Calculated properties

Compound, Space group, Functional, Result
BaMg2GeSi, I4mm, r²SCAN, ρλ product along the least favorable axis 69.9 ×10⁻¹⁶ Ω m²
orthorhombic YRh5Si2, "Immm, #71", r²SCAN, ρλ product along the least favorable axis 15.8 ×10⁻¹⁶ Ω m²
tetragonal YGa5Al, "P4/mmm, #123", r²SCAN, ρλ product along the least favorable axis 11.7 ×10⁻¹⁶ Ω m²
orthorhombic MgAuAl, "Pnma, #62", r²SCAN, ρλ product along the least favorable axis 16.5 ×10⁻¹⁶ Ω m²
Sc2CrSi2, C2/m, r²SCAN, ρλ product along the least favorable axis 61.8 ×10⁻¹⁶ Ω m²
orthorhombic CeTiAsO2, "Cmcm, #63", r²SCAN, ρλ product along the least favorable axis 291 ×10⁻¹⁶ Ω m²; transport spin polarisation -61 %
tetragonal SrMg4Ge2, "P42/mnm, #136", r²SCAN, ρλ product along the least favorable axis 32.8 ×10⁻¹⁶ Ω m²
MgNiIr2, C2/m, r²SCAN, ρλ product along the least favorable axis 17.8 ×10⁻¹⁶ Ω m²; transport spin polarisation 15 %
monoclinic MnNi6Cu5, "P2/m, #10", r²SCAN, ρλ product along the least favorable axis 9.83 ×10⁻¹⁶ Ω m²; transport spin polarisation 51 %
rhombohedral LaMg2Pt4Al, "R-3m, #166", r²SCAN, ρλ product along the least favorable axis 23.1 ×10⁻¹⁶ Ω m²
Ca2MgZn3Si4, P-4m2, r²SCAN, ρλ product along the least favorable axis 114 ×10⁻¹⁶ Ω m²
hexagonal LaAuGe, "P63mc, #186", r²SCAN, ρλ product along the least favorable axis 182 ×10⁻¹⁶ Ω m²
rhombohedral CeU4CN4, "R-3m, #166", r²SCAN, ρλ product along the least favorable axis 22.1 ×10⁻¹⁶ Ω m²
LaRh3, P63/mmc, r²SCAN, ρλ product along the least favorable axis 16.3 ×10⁻¹⁶ Ω m²
trigonal Ti3VGa2N2, "P3m1, #156", r²SCAN, ρλ product along the least favorable axis 53.3 ×10⁻¹⁶ Ω m²
hexagonal LaPd4Cu, "P-6m2, #187", r²SCAN, ρλ product along the least favorable axis 18.4 ×10⁻¹⁶ Ω m²
monoclinic Sr2EuTeO6, "P21/c, #14", r²SCAN, ρλ product along the least favorable axis 520 ×10⁻¹⁶ Ω m²; transport spin polarisation 95 %
orthorhombic Li2Ca7TlN2, "Cmmm, #65", r²SCAN, ρλ product along the least favorable axis 155 ×10⁻¹⁶ Ω m²
MgIn4Ga4, I4/mmm, r²SCAN, ρλ product along the least favorable axis 9.62 ×10⁻¹⁶ Ω m²
monoclinic BaSb2As, "C2/m, #12", r2SCAN+rVV10, ρλ product along the least favorable axis 244 ×10⁻¹⁶ Ω m²
La5Sc4, I4/mmm, r²SCAN, ρλ product along the least favorable axis 21.8 ×10⁻¹⁶ Ω m²; transport spin polarisation 11 %
monoclinic PdCu4Au, "P21/m, #11", r²SCAN, ρλ product along the least favorable axis 11.4 ×10⁻¹⁶ Ω m²
Y5Co3, I4/mcm, r²SCAN, ρλ product along the least favorable axis 35.1 ×10⁻¹⁶ Ω m²; transport spin polarisation -7 %
monoclinic SrAu11Sn, "C2/m, #12", r²SCAN, ρλ product along the least favorable axis 22.0 ×10⁻¹⁶ Ω m²